transition-state theory on optB88-vdW//r²SCAN+rVV10 (no better than guessing on published processes) run on bare Mo(110) versus amorphous InGaZnO4 with 6.9 OH per nm², initial uptake of MoO2Cl2 after the inhibitor (dimethylamino)trimethylsilane (100 Pa; a full layer wherever it stays), precursor at 10 Pa (remark: r2SCAN+rVV10 missed its lab check on sticking probabilities; first steps on ideal surfaces, not a film's selectivity; one patch of a glass that a learned potential made; the slab has a lower form; this approach missed its lab check on selectivity; uptake on InGaZnO4 may be too low; uptake on Mo(110) may be too high) finished: log10 of the uptake rate on Mo(110) over that on InGaZnO4 (250 °C) = 23.5, log10 of the uptake rate on Mo(110) over that on InGaZnO4 (400 °C) = 19.7